{"compound": "KMgAsO4", "space_group": "P63", "system": "(0001) surface", "method": "r2SCAN meta-GGA", "surface energy [J/m²]": 0.62}
{"compound": "NaSn4As3", "space_group": "R-3m", "system": "(10-11) surface", "method": "r2SCAN meta-GGA", "surface energy [J/m²]": 0.33}
{"compound": "(21-34) rhombohedral Cd6InSb4I3 surface", "space_group": "No. 146", "method": "r2SCAN meta-GGA", "surface energy [J/m²]": 0.27}
{"compound": "(110) cubic TaRu3C surface", "space_group": "No. 221", "method": "r2SCAN meta-GGA", "surface energy [J/m²]": 2.17}